Computed values

Formula & Space group & System & Theory & Remark & Result & measured \\
\hline
PtIrNiNb & No. 47 & - & r²SCAN & - & density 15.66 g/cm³; mean distance to the nearest neighbour 2.685 Å; lattice constant a 3.781 Å; lattice constant b 3.814 Å; lattice constant c 3.961 Å; mean distance from the Nb site to its 12 nearest neighbours 2.724 Å & - \\
fluorite-type SrCl$_2$ & - & -2.4% axial strain along [110] at fixed cross-section & rev-vdW-DF2 & - & computed band gap 5.06 eV & unstrained SrCl2 (Fm-3m): band gap 7.5 eV \\
FeCuB2 & Imm2 & - & MACE-MPA-0 (machine-learned potential) & without LO-TO splitting & highest zone-center phonon frequency 802 cm⁻¹ & - \\
Ga$_4$La & No. 139 & - & GGA-PBEsol & - & formation energy -0.53 eV per atom & - \\